With DFT (r2SCAN), we obtain for a silicon dopant on a germanium site in Ni₅CoGe₂ (space group Pbam) (1 of 8 replaced) a density of states within about 0.4 eV of the Fermi level of 0.539 states/eV per atom, a spin polarisation near the Fermi level of -29.44 %, a net spin moment of the cell of 6.802 μB and a largest spin moment on one atom of 1.191 μB.
With DFT (LDA), we obtain for Y3SeS2 (space group P-3m1) a density of states within about 0.4 eV of the Fermi level of 0.454 states/eV per atom.